## HfO2 (P42/nmc)
DFT-PBE results
E − E_fluorite: -38.88 meV per atom

## anatase-type O2Zr
MACE-MPA-0 (machine-learned potential) results
E − E_fluorite: -53.65 meV per atom